First-principles data

tetragonal CsLi2TeCl in I4mm was studied in r2SCAN+rVV10, where its electron eff. mass (ab plane) equals 0.45 mₑ and its electron effective mass along c equals 0.58 mₑ. orthorhombic CaPbGa4O8 in Imm2 was studied in r2SCAN, where its electron effective mass along b equals 0.90 mₑ, its electron effective mass along c equals 1.2 mₑ and its effective electron mass in the a direction equals 2.3 mₑ. tetragonal LaYCu2O2S2 in P4mm was studied in r2SCAN, where its electron eff. mass (ab plane) equals 0.37 mₑ and its electron effective mass along c equals 0.78 mₑ. monoclinic BiMgF5 in C2/c was studied in r2SCAN, where its electron effective mass along b equals 0.86 mₑ, its conduction-band effective mass along the bc-plane normal equals 1.9 mₑ and its electron effective mass along c equals 2.2 mₑ. Within r2SCAN, orthorhombic TbDyAg2S4 in Cmm2 is found to have an electron effective mass along c of 0.41 mₑ, an effective electron mass in the a direction of 0.52 mₑ and an electron effective mass along b of 0.67 mₑ. w-BN in P63mc was studied in r2SCAN, where its electron eff. mass (ab plane) equals 0.50 mₑ and its electron effective mass along c equals 0.30 mₑ. Within r2SCAN, dolomite-type barium titanium borate is found to have an electron eff. mass (ab plane) of 1.8 mₑ. triclinic C10H9Cl2N3Zn in P-1 was studied in r2SCAN+rVV10, where its electron effective mass at 11° from [10−1] equals 3.6 mₑ, its me* at 27° from the (100) plane normal equals 17 mₑ and its effective mass of electrons at an angle of 6° to the crystallographic b axis equals 33 mₑ. C12H9ClN2O4S in Cc was studied in r2SCAN+rVV10, where its electron effective mass along b equals 3.5 mₑ and its effective electron mass in the a direction equals 4.3 mₑ. rhombohedral MgCdSeS in R3m was studied in r2SCAN+rVV10, where its electron eff. mass (ab plane) equals 0.18 mₑ and its electron effective mass along c equals 0.20 mₑ. monoclinic BiInAl2Se6 in C2/c was studied in r2SCAN+rVV10, where its electron effective mass at 9° from [10−1] equals 0.50 mₑ, its electron effective mass at 26° from [101] equals 1.1 mₑ and its electron effective mass along b equals 1.8 mₑ. Within r2SCAN+U, trigonal Rb2NiOsO6 in P-3m1 is found to have an electron eff. mass (ab plane) of 48 mₑ and an electron effective mass along c of 1.1 mₑ. Tl3La2ScS6 in C2/m was studied in r2SCAN+rVV10, where its electron mass 5° off the a-axis equals 0.68 mₑ, its electron effective mass along b equals 0.91 mₑ and its me* (5° from c*) equals 1.8 mₑ. Within r2SCAN+rVV10, orthorhombic PbSn3Te4 in Cmmm is found to have an effective electron mass in the a direction of 0.17 mₑ, an electron effective mass along c of 0.17 mₑ and an electron effective mass along b of 0.19 mₑ. HgAs in R-3m was studied in r2SCAN+rVV10, where its electron eff. mass (ab plane) equals 0.17 mₑ and its electron effective mass along c equals 0.26 mₑ. monoclinic ordered In0.5Ga0.5F2 in C2/c was studied in r2SCAN, where its me* at 4° from the (100) plane normal equals 0.50 mₑ, its electron effective mass along b equals 0.55 mₑ and its electron effective mass along a direction 4° from [001] equals 0.58 mₑ.